Task: estimate the DFT (r2SCAN) result for InB5P3As3 (space group Cm) (+1.5% shear strain between [100] and [010]).
Answer: average nearest-neighbor distance 2.045 Å, distance from arsenic to the closest atom in its first coordination shell 2.010 Å and distance from arsenic to the furthest atom in its first coordination sphere 2.498 Å

Q: What does hybrid DFT (HSE06) give for chalcopyrite CuGaSe2 (space group I-42d) (+1.6% biaxial strain in the (110) plane, other dimensions held)?
A: The average nearest-neighbor distance is 2.449 Å, the distance from gallium to the closest atom in its first coordination shell is 2.445 Å and the distance from gallium to the furthest atom in its first coordination sphere is 2.453 Å.

Task: estimate the DFT-PBEsol result for Pd3Sn intermetallic (space group No. 225) (using the Li3Sn cell parameters).
Answer: average nearest-neighbor distance 2.816 Å and mean distance d_avg of the 8 nearest atoms from the Pd site 2.816 Å

Q: What does DFT-PBEsol give for Ca3Mn2CoRu3As6 (space group No. 22) (using the Ca3Mn2CoRu3P6 cell parameters)?
A: The average nearest-neighbor distance is 2.448 Å and the mean radius of the first coordination shell around the arsenic site is 2.323 Å.

Q: What does DFT-PBEsol give for Hg5SnSe4Te2 (space group No. 6) (using the Pb5SnSe4Te2 cell parameters)?
A: The average nearest-neighbor distance is 2.787 Å and the mean distance d_avg of the 6 nearest atoms from the Hg site is 3.084 Å.

Task: estimate the DFT (r2SCAN) result for V2W4C3N3 (space group No. 156) (using the Nb2W4C3N3 cell parameters).
Answer: average nearest-neighbor distance 2.186 Å and mean distance d_avg of the 6 nearest atoms from the V site 2.212 Å

Q: What does DFT (r2SCAN) give for tin zirconium oxide (SnZrO3) (space group No. 99) (-0.5% strain applied along the [110] axis) (remark: doubtful)?
A: The average nearest-neighbor distance is 2.096 Å.

Q: What does DFT-PBEsol give for PuRu2Si2 (space group Fmmm) (+3.6% biaxial strain in the (001) plane, other dimensions held) (remark: not the ground state)?
A: The average nearest-neighbor distance is 2.565 Å, the distance from plutonium to the closest atom in its first coordination shell is 3.212 Å and the distance from plutonium to the furthest atom in its first coordination sphere is 3.271 Å.